DFT results

[PBE0@PBE] ordered W0.5Mo0.5O3 [#4], ε_biax = +2% in the (001) plane: calculated smallest direct gap = 3.514 eV
[HSE06@PBE] zinc-blende ZnS: calculated smallest direct gap = 3.141 eV [expt.: band gap = 3.8 eV (zincblende, direct)]
[HSEsol] In3AlN4 [P3m1]: calculated smallest direct gap = 1.122 eV
[GLLB-SC] zinc-blende ZnSe [F-43m], -2.4% uniaxial strain along [110]: calculated smallest direct gap = 2.243 eV [expt.: unstrained ZnSe (sphalerite, F-43m): band gap = 2.58 eV (at Γ)]
[GGA-PBE] MgO [R-3m]: calculated smallest direct gap = 4.139 eV [expt.: MgO (Fm-3m): band gap = 7.6 eV]
[GGA-PBEsol] K3TaNb2O9 [Cmmm], -0.5% uniaxial strain along [010]: calculated smallest direct gap = 1.979 eV
[GGA-PBE] ordered Hf0.5Ti0.5O2 [#47], ε_biax = -2% in the (001) plane: calculated smallest direct gap = 1.922 eV
[GGA-PBEsol] BiAlSc2O6 [#146], +2% (0001) biaxial strain, out-of-plane dimension fixed: calculated smallest direct gap = 2.671 eV